The recoil ejection of GeF from the surface of F-modified Ge(100) (3.1 F atoms/nm² added to the clean p(2×2) buckled-dimer surface) (single trajectory, recoil energy 5.666 eV, whole GeF group kicked along the outward surface normal, 3 Ge–Ge bonds to the surface, group's Ge atom 1.67 Å below the topmost atom, 1.28 nm² cell, 0 K) was studied in r²SCAN molecular dynamics, where its outward normal displacement Δz of GeF at 15.83 fs equals 0.53 Å, its outward normal displacement Δz of GeF at 33.5 fs equals 1.05 Å, its outward normal displacement Δz of GeF at 53.11 fs equals 1.53 Å, its outward normal displacement Δz of GeF at 76 fs equals 2.01 Å, its outward normal displacement Δz of GeF at 105.42 fs equals 2.55 Å and its outward normal displacement Δz of GeF at 134.84 fs equals 3.01 Å.